{"compound": "SnSi8C", "space_group": "R3m", "method": "GGA-PBEsol", "second-order elastic constant C33 [GPa]": 204.6, "second-order elastic constant C44 [GPa]": 44.83, "Poisson's ratio (Hill)": 0.289, "theoretical Vickers hardness (H_v, empirical model) [GPa]": 6.560, "v_L (polycrystal) [km/s]": 6.897, "S-wave velocity of the polycrystalline material [km/s]": 3.759}
{"compound": "Zr2Co2Au", "space_group": "Immm", "method": "GGA-PBEsol", "ΔH_f [eV/atom]": -0.42}
{"compound": "ordered Cd0.5Hg0.5S", "space_group": "R3m", "system": "(10-10) biaxial strain, ε = +0.75%", "method": "r²SCAN", "volume [Å3/atom]": 25.9}
{"compound": "Li4Ba2SrCaP4", "space_group": "C2/m", "system": "uniaxial strain ε = +0.75% along [100]", "method": "PET-OMat-S (machine-learned potential)", "volume [Å3/atom]": 23.3}
{"compound": "C26H12F2N2O4", "space_group": "P2_1/c", "system": "P = 1 GPa", "method": "HSE06+D3", "calculated lowest direct band-gap energy E_dir [eV]": 2.407}
{"compound": "C8H20Cu2I2N4S4", "space_group": "P-1", "system": "P = 0.5 GPa", "method": "HSE06+D3(BJ)", "calculated lowest direct band-gap energy E_dir [eV]": 3.201}
{"compound": "C30H20", "space_group": "P-1", "method": "HISS", "calculated lowest direct band-gap energy E_dir [eV]": 2.297}
{"compound": "MgZn5Te6", "space_group": "P3m1", "method": "SevenNet-0 (machine-learned potential)", "min. optical phonon freq. at Γ (imag. as negative) [cm-1]": 22.20}
{"compound": "ordered In0.75Ga0.25As", "space_group": "I4/mmm", "system": "(001) biaxial strain, ε = -1.6%", "method": "GGA-PBEsol", "volume [Å3/atom]": 21.2}
{"compound": "HfZrV2Se8", "space_group": "P2/m", "method": "PBEsol+DMFT", "calculated bandgap [eV]": 0.00}
{"compound": "Zr2MoAg", "space_group": "P4/mmm", "method": "N12", "ΔH_f [eV/atom]": -0.07}
{"compound": "WIrCoCu", "space_group": "F-43m", "system": "P = 4 GPa", "method": "r²SCAN", "volume [Å3/atom]": 13.1}